Simulation summary

Zr5C2N3 (R-3m), chlorine at the carbon position, sublattice concentration 1/8 by PET-OMAD-S (machine-learned potential) -> substitution energy E_sub 1.44 eV
Hf2CN (R-3m), O substituting for N, 1 in 7 by SevenNet-l3i5 (machine-learned potential) -> substitution energy E_sub -1.35 eV
BeGeAs2 (R3m), gallium at the germanium position, sublattice concentration 1/7 by PET-MAD-S 1.6 (machine-learned potential) -> substitution energy E_sub -0.63 eV
AlSc2Y3N6 (P3m1), titanium at the scandium position (site 2 of 2), sublattice concentration 1/6 by SevenNet-l3i5 (machine-learned potential) -> substitution energy E_sub 0.63 eV
ZnCdMgTe3 (P6_3mc), arsenic at the tellurium position (next to 1 Cd and 3 Mg), sublattice concentration 1/18 by PET-OMAD-S+D3(BJ) (machine-learned potential) -> substitution energy E_sub 1.35 eV
AlGa5P4As2 (P3m1), lead at the gallium position (site 3 of 5), sublattice concentration 1/15 by PET-MAD-S 1.6 (machine-learned potential) -> substitution energy E_sub 1.58 eV
BP (R3m), Si substituting for P, 1 in 25 by r2SCAN+rVV10 (remark: doubtful) -> substitution energy E_sub 1.63 eV
Cu (Fm-3m), Al substituting for Cu, 1 in 27 by DFT-PBEsol (remark: doubtful) -> substitution energy E_sub -0.84 eV
osmium diselenide (OsSe2) (Pa-3), bromine at the selenium position, sublattice concentration 1/16 by DFT-PBE (remark: doubtful: it includes the strain energy of another functional's geometry) -> substitution energy E_sub 0.91 eV
ZnMgO2 (Ama2), indium at the zinc position (site 1 of 2), sublattice concentration 1/8 by DFT-PBE -> substitution energy E_sub 1.11 eV
Zn2HgBeTe4 (Pmm2), bromine at the tellurium position (next to 2 Be and 2 Hg), sublattice concentration 1/16 by DFT-PBEsol -> substitution energy E_sub 0.48 eV
Cr3Si (Pm-3n), Ti substituting for Cr, 1 in 24 by DFT (LDA) (remark: doubtful: it includes the strain energy of another functional's geometry) -> substitution energy E_sub -0.26 eV
AlIn2ScN4 (P-42m), mercury at the aluminum position, sublattice concentration 1/4 by DFT (LDA) (remark: doubtful: it includes the strain energy of another functional's geometry) -> substitution energy E_sub 6.18 eV
Hf3O (R-3c), selenium at the oxygen position, sublattice concentration 1/8 by DFT-PBE (remark: doubtful) -> substitution energy E_sub 5.14 eV
AlGa2P2As (P3m1), silicon at the aluminum position, sublattice concentration 1/4 by PBEsol+D3(BJ) (remark: doubtful) -> substitution energy E_sub 1.37 eV
Mo3TiN4 (P-6m2), bismuth at the molybdenum position (site 2 of 2), sublattice concentration 1/12 by DFT (r2SCAN) -> substitution energy E_sub 5.87 eV
2H-WS2 (P63/mmc), Cl substituting for S, under +2.4% of biaxial strain in the (0001) plane, 1 in 16 by MACE-MPA-0+D3(BJ) (machine-learned potential) -> substitution energy E_sub 0.56 eV
Ta2Se8I (I422), Te substituting for I, 1 in 4 by DFT-PBEsol (remark: doubtful) -> substitution energy E_sub 1.31 eV
TiMoAl4 (Amm2), Zn substituting for Al (site 3 of 4), 1 in 24 by DFT-PBEsol -> substitution energy E_sub 0.23 eV
Ga3In2As5 (Cm), lead at the indium position (site 2 of 2), sublattice concentration 1/6 by DFT-PBEsol (remark: doubtful) -> substitution energy E_sub 1.22 eV
SiGe (R-3m), In substituting for Si, 1 in 14 by DFT (LDA) -> substitution energy E_sub 0.96 eV
NbSrKPO6 (F-43m), scandium at the niobium position, sublattice concentration 1/4 by MACE-MPA-0 (machine-learned potential) -> substitution energy E_sub -4.94 eV
TaScC2 (R-3m), sulfur at the carbon position, sublattice concentration 1/14 by MACE-MPA-0 (machine-learned potential) -> substitution energy E_sub -0.98 eV
CoNi2Si6 (Immm), Mn substituting for Co, 1 in 4 by DFT-PBEsol -> substitution energy E_sub 0.70 eV
W4S7Se (P3m1), chlorine at the sulfur position (site 7 of 7), sublattice concentration 1/21 by rev-vdW-DF2 -> substitution energy E_sub 1.57 eV
Si4Ge3Sn (P1), antimony at the tin position, sublattice concentration 1/4 by MACE-MPA-0 (machine-learned potential) -> substitution energy E_sub 0.14 eV
GaIn3TeSe3 (P3m1), sulfur at the selenium position (site 3 of 3), sublattice concentration 1/12 by PBE+D3(BJ) -> substitution energy E_sub -0.21 eV
Ta2HfC3 (P-3m1), boron at the carbon position (next to 3 Hf and 3 Ta), sublattice concentration 1/12 by DFT-PBE (remark: doubtful: it includes the strain energy of another functional's geometry) -> substitution energy E_sub 0.41 eV
Al3InN4 (P3m1), titanium at the indium position, sublattice concentration 1/4 by MACE-MPA-0 (machine-learned potential) -> substitution energy E_sub -3.57 eV
CdPbTe2 (R3m), zinc at the cadmium position, sublattice concentration 1/7 by PBE+D3(BJ) -> substitution energy E_sub -0.16 eV
costibite cobalt antimony sulfide (Pmn2_1), gallium at the cobalt position, sublattice concentration 1/8 by DFT-PBE (remark: doubtful: it includes the strain energy of another functional's geometry) -> substitution energy E_sub 1.25 eV
SnAl2Zn3O8 (Cm), silicon at the aluminum position (site 2 of 2), sublattice concentration 1/4 by DFT-PBEsol -> substitution energy E_sub 2.14 eV